Computed values

3-layer stack of GaSe in AbbA BaaB AbbA stacking, stacking listed bottom to top, anions in uppercase
functional: HSE06 on r2SCAN+rVV10 geometries
remark: not checked against measurements
projected weight of the lowest-energy conduction band state on layer 2 from the bottom: 41 %
projected weight of the lowest-energy conduction band state on layer 3 from the bottom: 29 %

stack of MoS2, WS2 and WS2 (bottom to top) in AbA CaC BcB stacking, site letters run upward, cations lowercase and anions uppercase, layers constrained to equal in-plane lattice constants
functional: r2SCAN+rVV10
remark: not checked against measurements
projected weight of the lowest-energy conduction band state on layer 2 from the bottom: 0.00 %
projected weight of the lowest-energy conduction band state on layer 3 from the bottom: 0.00 %

3-layer MoS₂ with AbA BcB CbC stacking, stacking listed bottom to top, anions in uppercase
functional: rev-vdW-DF2 with spin-orbit coupling
remark: not checked against measurements
projected weight of the lowest-energy conduction band state on layer 2 from the bottom: 45 %
projected weight of the lowest-energy conduction band state on layer 3 from the bottom: 19 %

a stack of α-In2Se3-type Ga2Se3 (fourfold side up), α-In2Se3-type Ga2Se3 (fourfold side down) and α-In2Se3-type Ga2Se3 (fourfold side down) (bottom to top) in AcBbA BaAcB AbBcA stacking, sites lettered from the bottom, anions in capitals
functional: r2SCAN+rVV10
remark: not checked against measurements; rough, as the gap is nearly or fully closed
projected weight of the lowest-energy conduction band state on layer 2 from the bottom: 48 %
projected weight of the lowest-energy conduction band state on layer 3 from the bottom: 3 %

stack of MoSe2, WSe2 and WSe2 (bottom to top) in AbA BcB CaC stacking, site letters run upward, cations lowercase and anions uppercase, layers constrained to equal in-plane lattice constants
functional: rev-vdW-DF2 with spin-orbit coupling
remark: not checked against measurements
projected weight of the lowest-energy conduction band state on layer 2 from the bottom: 33 %
projected weight of the lowest-energy conduction band state on layer 3 from the bottom: 8 %

3-layer stack of BN in Ab Bc Cb stacking, stacking listed bottom to top, anions in uppercase
functional: HSE06 on r2SCAN+rVV10 geometries
remark: not checked against measurements
projected weight of the lowest-energy conduction band state on layer 2 from the bottom: 50 %
projected weight of the lowest-energy conduction band state on layer 3 from the bottom: 33 %